Computed values

| Compound | Symmetry | Theory | Result |
|---|---|---|---|
| Mn2Ga5 | P4/mbm | r²SCAN | elongation ratio of the Wulff shape 1.11; equilibrium crystal shape (ECS) flatness 1; percentage area of the main crystallographic form in the equilibrium habit 29 %; area-weighted mean surface energy from the Wulff construction 1.048 J m-2; formation energy E_f of 5 nm NPs -0.026 eV atom⁻¹; ECS sphericity 0.95 |
| ScCu2Si2 | I4/mmm | r²SCAN | elongation ratio of the Wulff shape 1; equilibrium crystal shape (ECS) flatness 1.116; percentage area of the main crystallographic form in the equilibrium habit 48 %; area-weighted mean surface energy from the Wulff construction 1.49 J m-2; formation energy E_f of 5 nm NPs -0.354 eV atom⁻¹; ECS sphericity 0.94 |
| Ba6Zn2O | P21/c | r2SCAN+rVV10 | elongation ratio of the Wulff shape 1.03; equilibrium crystal shape (ECS) flatness 1.05; percentage area of the main crystallographic form in the equilibrium habit 15 %; area-weighted mean surface energy from the Wulff construction 0.456 J m-2; formation energy E_f of 5 nm NPs -0.540 eV atom⁻¹; ECS sphericity 0.96 |
| Sr3Nb2O7 | I4/mmm | r²SCAN | elongation ratio of the Wulff shape 1; equilibrium crystal shape (ECS) flatness 1.153; percentage area of the main crystallographic form in the equilibrium habit 29 %; area-weighted mean surface energy from the Wulff construction 1.05 J m-2; formation energy E_f of 5 nm NPs -2.951 eV atom⁻¹; ECS sphericity 0.92 |
| SrAs2O6 | P-31m | r²SCAN | elongation ratio of the Wulff shape 1; equilibrium crystal shape (ECS) flatness 1.01; area-weighted mean surface energy from the Wulff construction 0.75 J m-2; formation energy E_f of 5 nm NPs -1.856 eV atom⁻¹; ECS sphericity 0.91; contribution of {0001} to the surface area of the equilibrium crystal shape (ECS) 0.0 % |
| CaCu4Al8 | I4/mmm | r2SCAN+rVV10 | elongation ratio of the Wulff shape 1.06; equilibrium crystal shape (ECS) flatness 1; percentage area of the main crystallographic form in the equilibrium habit 31 %; area-weighted mean surface energy from the Wulff construction 1.37 J m-2; formation energy E_f of 5 nm NPs -0.123 eV atom⁻¹; ECS sphericity 0.96 |
| FeCo4Al | C2/m | r2SCAN+rVV10 | elongation ratio of the Wulff shape 1.01; equilibrium crystal shape (ECS) flatness 1.01; area-weighted mean surface energy from the Wulff construction 2.716 J m-2; formation energy E_f of 5 nm NPs 0.044 eV atom⁻¹; ECS sphericity 0.94 |
| chalcopyrite MgSiAs2 | I-42d | r2SCAN+rVV10 | elongation ratio of the Wulff shape 1; equilibrium crystal shape (ECS) flatness 1.03; percentage area of the main crystallographic form in the equilibrium habit 56 %; area-weighted mean surface energy from the Wulff construction 0.875 J m-2; formation energy E_f of 5 nm NPs -0.245 eV atom⁻¹; ECS sphericity 0.92 |
| SnSi3 | P-4m2 | r2SCAN+rVV10 | elongation ratio of the Wulff shape 1; equilibrium crystal shape (ECS) flatness 1.05; percentage area of the main crystallographic form in the equilibrium habit 42 %; area-weighted mean surface energy from the Wulff construction 1.24 J m-2; formation energy E_f of 5 nm NPs 0.346 eV atom⁻¹; ECS sphericity 0.97 |
| alpha-MnMoO4 | - | r2SCAN+U | elongation ratio of the Wulff shape 1.67; equilibrium crystal shape (ECS) flatness 1.03; percentage area of the main crystallographic form in the equilibrium habit 74 %; area-weighted mean surface energy from the Wulff construction 0.30 J m-2; formation energy E_f of 5 nm NPs -2.009 eV atom⁻¹; ECS sphericity 0.79 |
| SrNiIn4 | Cmcm | r2SCAN+rVV10 | elongation ratio of the Wulff shape 1.01; equilibrium crystal shape (ECS) flatness 1; percentage area of the main crystallographic form in the equilibrium habit 32 %; area-weighted mean surface energy from the Wulff construction 0.98 J m-2; formation energy E_f of 5 nm NPs -0.228 eV atom⁻¹; ECS sphericity 0.96 |
| ZnHf6N3 | P21/m | r2SCAN+rVV10 | elongation ratio of the Wulff shape 1.05; equilibrium crystal shape (ECS) flatness 1.13; percentage area of the main crystallographic form in the equilibrium habit 17.3 %; area-weighted mean surface energy from the Wulff construction 2.23 J m-2; formation energy E_f of 5 nm NPs -0.986 eV atom⁻¹; ECS sphericity 0.94 |
| Y4Ge3 | I-43d | r²SCAN | elongation ratio of the Wulff shape 1; equilibrium crystal shape (ECS) flatness 1; area-weighted mean surface energy from the Wulff construction 1.297 J m-2; formation energy E_f of 5 nm NPs -0.768 eV atom⁻¹; ECS sphericity 0.98 |
| CeIrGeO | P4/nmm | r²SCAN | elongation ratio of the Wulff shape 1; equilibrium crystal shape (ECS) flatness 1.3; percentage area of the main crystallographic form in the equilibrium habit 50 %; area-weighted mean surface energy from the Wulff construction 1.27 J m-2; formation energy E_f of 5 nm NPs -1.794 eV atom⁻¹; ECS sphericity 0.93 |
| Bi2S | P-3m1 | r2SCAN+D4 | elongation ratio of the Wulff shape 1; equilibrium crystal shape (ECS) flatness 2.19; percentage area of the main crystallographic form in the equilibrium habit 47 %; area-weighted mean surface energy from the Wulff construction 0.34 J m-2; formation energy E_f of 5 nm NPs -0.118 eV atom⁻¹; ECS sphericity 0.83 |
| Ga4SnO8 | C2/m | r²SCAN | elongation ratio of the Wulff shape 1.26; equilibrium crystal shape (ECS) flatness 1.33; percentage area of the main crystallographic form in the equilibrium habit 42 %; area-weighted mean surface energy from the Wulff construction 1.15 J m-2; formation energy E_f of 5 nm NPs -1.912 eV atom⁻¹; ECS sphericity 0.863 |
| Fe5Ni4 | I4/mmm | r²SCAN | elongation ratio of the Wulff shape 1.044; equilibrium crystal shape (ECS) flatness 1; percentage area of the main crystallographic form in the equilibrium habit 45 %; area-weighted mean surface energy from the Wulff construction 2.36 J m-2; formation energy E_f of 5 nm NPs 0.157 eV atom⁻¹; ECS sphericity 0.96 |
| Y4ZrN5 | I4/m | r2SCAN+rVV10 | elongation ratio of the Wulff shape 1; equilibrium crystal shape (ECS) flatness 1.03; area-weighted mean surface energy from the Wulff construction 1.43 J m-2; formation energy E_f of 5 nm NPs -1.861 eV atom⁻¹; ECS sphericity 0.81 |
| Zr2V2C3 | C2/m | r²SCAN | elongation ratio of the Wulff shape 1.09; equilibrium crystal shape (ECS) flatness 1.02; percentage area of the main crystallographic form in the equilibrium habit 61 %; area-weighted mean surface energy from the Wulff construction 2.18 J m-2; formation energy E_f of 5 nm NPs -0.575 eV atom⁻¹; ECS sphericity 0.85 |
| RbTiTaO5 | Pnma | r²SCAN | elongation ratio of the Wulff shape 1.07; equilibrium crystal shape (ECS) flatness 2.22; percentage area of the main crystallographic form in the equilibrium habit 53 %; area-weighted mean surface energy from the Wulff construction 0.54 J m-2; formation energy E_f of 5 nm NPs -2.984 eV atom⁻¹; ECS sphericity 0.79 |
| AgIrF6 | R-3 | r²SCAN | elongation ratio of the Wulff shape 1.18; equilibrium crystal shape (ECS) flatness 1; percentage area of the main crystallographic form in the equilibrium habit 100 %; area-weighted mean surface energy from the Wulff construction 0.13 J m-2; formation energy E_f of 5 nm NPs -1.589 eV atom⁻¹; ECS sphericity 0.801 |
| Nd2Al3Ge | Pmm2 | r2SCAN+rVV10 | elongation ratio of the Wulff shape 1.02; equilibrium crystal shape (ECS) flatness 1.041; area-weighted mean surface energy from the Wulff construction 1.31 J m-2; formation energy E_f of 5 nm NPs -0.424 eV atom⁻¹; ECS sphericity 0.94 |
| Sr4CaO5 | I4/m | r²SCAN | elongation ratio of the Wulff shape 1; equilibrium crystal shape (ECS) flatness 1.013; percentage area of the main crystallographic form in the equilibrium habit 66 %; area-weighted mean surface energy from the Wulff construction 0.64 J m-2; formation energy E_f of 5 nm NPs -2.907 eV atom⁻¹; ECS sphericity 0.81 |
| SnMoF5 | C2/c | r2SCAN+U | elongation ratio of the Wulff shape 6.09; equilibrium crystal shape (ECS) flatness 1.042; percentage area of the main crystallographic form in the equilibrium habit 92 %; area-weighted mean surface energy from the Wulff construction 0.14 J m-2; formation energy E_f of 5 nm NPs -2.583 eV atom⁻¹; ECS sphericity 0.61 |